Calculated properties

Zr₈ON₂ in C2/m, No. 12 | r²SCAN | minimum zirconium–nitrogen bond distance d_min: 2.18 Å | minimum zirconium–oxygen bond distance d_min: 2.23 Å
SrGa2Ge2O8 in P21/c, Ga on Ge's site, site 4e at 0.06 0.08 0.74 | r2SCAN with HSE06 band edges | (0/-1) charge transition level above the VBM: 2.06 eV | (0/-1) charge transition level below the CBM: 3.09 eV
β-Si3N4 in P63/m, interstitial O | HSE06 | (+1/0) charge transition level above the VBM: 0.08 eV | (+1/0) charge transition level below the CBM: 5.70 eV
Sb₄As₂Se₃(101) in C2/m, No. 12, top layer SbAs (out of Sb₄As₂Se₃), then Sb₃AsSe₃ (out of Sb₄As₂Se₃) and Sb₄As₂Se₃ | r2SCAN+rVV10 | mean in-plane tensile surface stress: 0.6 N/m